bare NiSi(010), in the setting Pnma, whose b is the shortest axis, butanethiol adsorbed, 1.13 nm² cell / r²SCAN+rVV10 (remark: the slab has a lower form) / shortest distance from the molecule's S to the surface's Ni: 2.25 Å / net Bader charge of the adsorbed molecule: 0.06 e